Sr2CuO3 (Immm), neutral Sr vacancy, 30-atom cell
functional: r2SCAN
near-Fermi-level density of states (DOS, window half-width ≈ 0.4 eV): 0.128 states/eV per atom

C15 NaPt2 (Fd-3m), strontium substituting for sodium, 1-in-8 replacement
functional: PBEsol
remark: doubtful: it includes the strain energy of another functional's geometry
substitution energy: -2.19 eV

MnFe3 (11-20) (P-6m2), 6.1 Å thick layer
functional: PET-OMat-S (machine-learned potential)
surface energy per unit area: 2.80 J/m^2

MgCdO2 (110) (P4/mmm), 6.9 Å thick layer
functional: PW91
remark: doubtful: it includes the strain energy of another functional's geometry
surface energy per unit area: 0.48 J/m^2

NiZnAl4 (100) (I422), 9.1 Å thick layer
functional: r2SCAN
nearest-neighbor distance averaged over all atoms: 2.416 angstrom
vertical distance between the film's topmost and bottommost nuclei: 7.469 angstrom
closest atom–atom distance: 2.366 angstrom

B4 magnesium selenide (11-20), 10.5 Å thick layer
functional: rVV10
remark: doubtful: it includes the strain energy of another functional's geometry
surface energy per unit area: 0.58 J/m^2

lanthanum tantalate (LaTaO4) (C2/c), neutral vacancy on the lanthanum sublattice, supercell of 24 atoms
functional: r2SCAN
computed largest eigenvalue gap in the neighborhood of the Fermi level: 2.847 eV
computed electronic gap between occupied and empty levels: 0.000 eV

MgZn2Te3 (P3m1)
functional: r2SCAN
cell length a: 4.392 angstrom
unit-cell edge length c: 21.71 angstrom

InGaAlAs3 (010) (Imm2), 10.4 Å thick layer
functional: HSE06@PBE
ionisation energy: 5.32 eV

platinum(IV) sulfide (PtS2) (P-3m1), free-standing 2D crystal, 3-layer-thick film
functional: optB88-vdW
electron affinity (EA): 5.20 eV

BaTa3O6 (R3m)
functional: r2SCAN
heat of formation: -2.37 eV/atom

TiW (Cmmm), (100) surface, 4.7 Å film
functional: PBE
remark: doubtful: it includes the strain energy of another functional's geometry
surface energy per unit area: 2.65 J/m^2